an O vacancy near the interface of Al2O3 on Al0.25Ga0.75N(0001), 3.0 Å into the amorphous Al2O3 from interface 1, the Ga face, (0001), of Al0.25Ga0.75N against Al2O3, at a site bonded to 4 Al
functional: r²SCAN
remark: one site in one model; shallow levels aren't counted; a lower structure may be missing
most stable defect charge state with the Fermi energy at the valence-band maximum of Al0.25Ga0.75N: 2 e
q (E_F at Al0.25Ga0.75N CBM): 0.00 e

N vacancy close to the Si3N4/Al0.25Ga0.75N interface for the two polar orientations of Al0.25Ga0.75N, 1.4 Å deep in a-Si3N4 on N-face Al0.25Ga0.75N (000-1), interface 2, 3 Si neighbours
functional: r²SCAN
remark: one site in one model; shallow levels aren't counted
most stable defect charge state with the Fermi energy at the valence-band maximum of Al0.25Ga0.75N: 1 e
q (E_F at Al0.25Ga0.75N CBM): -1 e

N dangling bond (backed by three Ga) with added H near the interface of SiO2 on the polar faces of Al0.25Ga0.75N, 1.1 Å deep in Al0.25Ga0.75N, interface 2, N-face (000-1) Al0.25Ga0.75N/SiO2
functional: HISS
remark: one site in one model; shallow levels aren't counted; a lower structure may be missing
most stable defect charge state with the Fermi energy at the valence-band maximum of Al0.25Ga0.75N: 1 e
q (E_F at Al0.25Ga0.75N CBM): 0.00 e